| Compound | System | Functional | Remark | Shortest bond length C-F [Å] | Longest bond length C-F [Å] | Bond length C-C [Å] | Height above the adsorbate-free surface's top heavy atom [Å] |
|---|---|---|---|---|---|---|---|
| bare MgO(100) | C atom (bonded to 2 F and C) of intact adsorbed hexafluorobutadiene, coverage 0.71 per nm² | r²SCAN+rVV10 | at best metastable, as a reacted form is lower | 1.31 | 1.32 | 1.34 | 4.1 |
| aminated (001) surface of monoclinic HfO2 with 3.8 bridging NH2 and 3.8 bridging OH groups per nm² | C atom (bonded to 3 F and C; one of 2 alike) of intact adsorbed hexafluoroacetylacetone (enol), surface concentration Γ = 0.95 nm⁻² | r²SCAN+rVV10 | the surface is metastable, as it has a lower form; at best metastable, as a reacted form is lower; a bond of the surface opens | 1.33 | 1.36 | 1.55 | 2.5 |